Simulation summary

## a-La–Hf–O–N (23.6 at.% La, 16.4 at.% Hf, 43.1 at.% O and 16.8 at.% N)
r2SCAN+rVV10 results
remark: a learned potential made the glass; this method failed its lab check; its conductivities tend to be low
Allen-Feldman thermal conductivity (100 K): 0.414 W/(m K)
Allen-Feldman thermal conductivity (150 K): 0.542 W/(m K)
Allen-Feldman thermal conductivity (200 K): 0.631 W/(m K)
Allen-Feldman thermal conductivity (250 K): 0.691 W/(m K)
Allen-Feldman thermal conductivity (400 K): 0.781 W/(m K)
Allen-Feldman thermal conductivity (500 K): 0.807 W/(m K)

## a-GeSeS (atomic ratio Ge:Se:S = 9:83:8)
r2SCAN+rVV10 results
remark: a learned potential made the glass
mean Born charge (Ge): 2.34 e
mean Born charge (S): -0.78 e
mean Born charge (Se): -0.18 e

## amorphous Ti76Zn17Ta7 oxide
r2SCAN+rVV10 results
remark: a learned potential made the glass
mean Born charge (O): -2.61 e
mean Born charge (Ta): 6.42 e
mean Born charge (Ti): 5.24 e
mean Born charge (Zn): 2.47 e

## a-InGeSe (atomic ratio In:Ge:Se = 12:23:65)
r2SCAN+rVV10 results
remark: a learned potential made the glass
electronic dielectric constant: 6.52
static dielectric constant: 10.8

## a-AsS (atomic ratio As:S = 45:55)
r2SCAN+rVV10 results
remark: a learned potential made the glass; this method failed its lab check; its conductivities tend to be low
Allen-Feldman thermal conductivity (100 K): 0.148 W/(m K)
Allen-Feldman thermal conductivity (150 K): 0.165 W/(m K)
Allen-Feldman thermal conductivity (200 K): 0.174 W/(m K)
Allen-Feldman thermal conductivity (250 K): 0.179 W/(m K)
Allen-Feldman thermal conductivity (400 K): 0.185 W/(m K)
Allen-Feldman thermal conductivity (500 K): 0.187 W/(m K)

## a-Sn–Zn–O (20.3 at.% Sn, 19.5 at.% Zn and 60.2 at.% O)
r2SCAN+rVV10 results
remark: a learned potential made the glass
density: 6.229 g/cm³
Young's modulus: 118.491 GPa
mean coordination of the cations: 5.149
mean bond length: 2.038 Å
formation energy: -1.693 eV/atom

## CuZr metallic glass (atomic ratio Cu:Zr = 71:29)
r²SCAN results
remark: a learned potential made the glass
Kubo-Greenwood resistivity at 300 K: 156 μΩ cm

## a-AsSbSe (atomic ratio As:Sb:Se = 13:34:53)
r2SCAN+rVV10 results
remark: a learned potential made the glass
mean Born charge (As): 0.51 e
mean Born charge (Sb): 2.90 e
mean Born charge (Se): -1.98 e